Computed values

Q: What does DD-RSH-CAM give for the Cr interstitial in α-BeO?
A: The d_min(Cr–O), q = +4 is 1.79 Å, the d_min(Cr–O), q = +3 is 1.88 Å, the d_min(Cr–O), q = +2 is 1.90 Å, the d_min(Cr–O), q = +1 is 1.98 Å, the d_min(Cr–Be), q = -3 is 1.83 Å and the d_min(Cr–O), q = -4 is 1.97 Å.